DFT results

r2SCAN meta-GGA predicts that the 193Ir Mössbauer spectrum of Ca4RhIr (C2/c) has an Ir Mössbauer ΔEQ of -1.01 mm/s, an electric field gradient Vzz at Ir of -6.17 ×10²¹ V/m² and an EFG asymmetry parameter η at the Ir site of 0.62.
r2SCAN meta-GGA predicts that the 193Ir Mössbauer effect in tetragonal Co4Ga5Ir (P4/mmm) has an Ir Mössbauer ΔEQ of 0.58 mm/s, an electric field gradient Vzz at Ir of 3.77 ×10²¹ V/m² and an EFG asymmetry parameter η at the Ir site of 0.00.
r2SCAN meta-GGA gives the 193Ir Mössbauer effect in tetragonal CaIr2Zr2 (I4/mmm) an Ir Mössbauer ΔEQ of -3.92 mm/s, an electric field gradient Vzz at Ir of -25.4 ×10²¹ V/m² and an EFG asymmetry parameter η at the Ir site of 0.00.
r2SCAN meta-GGA predicts that the 193Ir Mössbauer effect in tetragonal CaIr2Ni4 (I4/mmm) has an Ir Mössbauer ΔEQ of 0.28 mm/s, an electric field gradient Vzz at Ir of 1.81 ×10²¹ V/m² and an EFG asymmetry parameter η at the Ir site of 0.00.